DFT results

We ran PET-OMat-S (machine-learned potential) on a sulfur-on-selenium substitution (site 2 of 2) in ordered Ba$_{2}$SeI$_{0.5}$Br$_{0.5}$ in No. 10 (1 in 8) and found that its energy of substitution is -0.1 eV.
When a copper-on-silicon substitution in HfPtSi in No. 62 (1 in 8) is calculated with DFT-HSE06 (remark: doubtful: it includes the strain energy of another functional's geometry), the energy of substitution is 2.0 eV.
We ran r2SCAN+rVV10 on V substituting for Ni in 2H-BaNiO3 in P63/mmc (1 in 6) and found that its energy of substitution is -4.8 eV.
We ran DFT-r2SCAN on a nickel-on-titanium substitution (next to 9 Pd and 5 Ti) in Ti$_{3}$Pd$_{5}$ in No. 123 (1 in 12) and found that its energy of substitution is 1.0 eV.
We ran r2SCAN+rVV10 on a copper-on-gallium substitution in CaRh$_{3}$GaGe in No. 187 (1 in 6) and found that its energy of substitution is 1.8 eV.
We ran DFT (LDA) on a tellurium-on-selenium substitution (next to 4 Zn) in ordered Cd$_{0.125}$Zn$_{0.875}$S$_{0.75}$Se$_{0.25}$ in No. 1 (1 in 4) (remark: doubtful: it includes the strain energy of another functional's geometry) and found that its energy of substitution is 0.9 eV.
We ran DFT-HSE06 on an arsenic-on-oxygen substitution (site 5 of 5) in BTO in No. 20 (1 in 18) (remark: doubtful: it includes the strain energy of another functional's geometry) and found that its energy of substitution is 7.4 eV.
We ran rVV10 on Zr substituting for Nb in NbOI3 in C2 (1 in 6) and found that its energy of substitution is -1.3 eV.